DFT results

formula & symmetry & theory & states at the Fermi level [per eV per atom] \\
\hline
Mg2Rh3Si & Cmmm & DFT-r2SCAN & 0.21 \\
orthorhombic HfCoCu & Cmcm & DFT-r2SCAN & 0.73 \\
monoclinic Sr2ZnTaO6 & P21/c & DFT-r2SCAN & 0.33 \\
monoclinic SrAg3Bi2 & C2/m & r2SCAN+rVV10 & 0.26 \\
orthorhombic MgPdSn & Pnma & DFT-r2SCAN & 0.28 \\
Y2Ga2Sn & Cmmm & DFT-r2SCAN & 0.47 \\
cubic ScZrRu2 & Fm-3m & DFT-r2SCAN & 0.39 \\
orthorhombic Ho2Pt & Pnma & DFT-r2SCAN & 0.86 \\
Ho5NiPb3 & P63/mcm & DFT-r2SCAN & 0.73 \\
orthorhombic ScRuZn & Imma & DFT-r2SCAN & 0.73 \\
monoclinic TiAg3Au6 & P21/m & DFT-r2SCAN & 0.34 \\
orthorhombic Ba2AlGe3 & Fmmm & DFT-r2SCAN & 0.48 \\
cubic AgGa7 & Fm-3m & DFT-r2SCAN & 0.28 \\
hexagonal TiNbCP & P-6m2 & DFT-r2SCAN & 0.22 \\
Ca6InGa & I4/mmm & DFT-r2SCAN & 0.80 \\
rhombohedral Ba2NiRhZn6 & R-3m & DFT-r2SCAN & 0.40 \\
LaRu4Ge6 & I-42m & DFT-r2SCAN & 0.47 \\
rhombohedral nickel monoselenide (NiSe) & R-3m & r2SCAN+rVV10 & 0.74 \\
tetragonal Ti2Fe5AlB2 & P4/mbm & DFT-r2SCAN & 0.60 \\
orthorhombic CaAg4Ge2 & Cmmm & DFT-r2SCAN & 0.31 \\
cubic Y2MgAl & Fm-3m & DFT-r2SCAN & 0.55 \\
monoclinic Sc2AgGa2 & C2/m & DFT-r2SCAN & 0.51 \\
MoSi2-type Au2Al & I4/mmm & DFT-r2SCAN & 0.22 \\
orthorhombic Li2AgZnF8 & Cmmm & DFT-r2SCAN & 0.28 \\